Calculated properties

crystal  space group  system  functional  result
MoO3-II  P21/m  +0.75% uniaxial strain along [001]  r2SCAN+rVV10  longest O–X distance (X = first-shell neighbor) 1.938 angstrom; average lateral strain -0.080 %
silver carbonate  P21/m, no. 11  -1.5% (010) biaxial strain  r2SCAN meta-GGA  longest O–X distance (X = first-shell neighbor) 1.294 angstrom; strain perpendicular to the (010) plane 1.322 %
thortveitite (scandium disilicate)  -  +3% (100) biaxial strain  r2SCAN meta-GGA  longest O–X distance (X = first-shell neighbor) 1.650 angstrom; strain perpendicular to the (100) plane -2.419 %
indium vanadate  Cmcm, no. 63  +0.75% (100) biaxial strain  r2SCAN meta-GGA  longest O–X distance (X = first-shell neighbor) 1.773 angstrom; strain perpendicular to the (100) plane -0.502 %
titanium dioxide  Pna21, no. 33  uniaxial strain ε = +2% along [010]  DFT (PBEsol)  longest O–X distance (X = first-shell neighbor) 1.806 angstrom; average lateral strain -0.880 %
YInGe2O7  C2, no. 5  +1% (001) biaxial strain  r2SCAN meta-GGA  longest O–X distance (X = first-shell neighbor) 1.769 angstrom; strain perpendicular to the (001) plane -1.130 %
Ta2O5  Pmmn  +1.5% biaxial strain in the (001) plane  r2SCAN meta-GGA  longest O–X distance (X = first-shell neighbor) 2.234 angstrom; strain perpendicular to the (001) plane -0.608 %
calcium peroxide  Immm, no. 71  -0.75% (100) biaxial strain  r2SCAN meta-GGA  longest O–X distance (X = first-shell neighbor) 1.503 angstrom; strain perpendicular to the (100) plane 0.667 %
LiC2O2  C2/m  +2% biaxial strain in the (010) plane  HSE06 hybrid DFT  longest O–X distance (X = first-shell neighbor) 1.250 angstrom; strain perpendicular to the (010) plane -1.052 %
Ba2CuO3  Immm, no. 71  +1.5% (001) biaxial strain  r2SCAN meta-GGA  longest O–X distance (X = first-shell neighbor) 2.089 angstrom; strain perpendicular to the (001) plane -1.088 %
cuprous chromite  Cmcm, no. 63  under 3 GPa pressure  DFT (PBEsol)  longest O–X distance (X = first-shell neighbor) 1.961 angstrom; (V − V_0)/V_0 -2.086 %
GaO  Imm2  +1% uniaxial strain along [010]  r2SCAN meta-GGA  longest O–X distance (X = first-shell neighbor) 1.897 angstrom; average lateral strain -0.190 %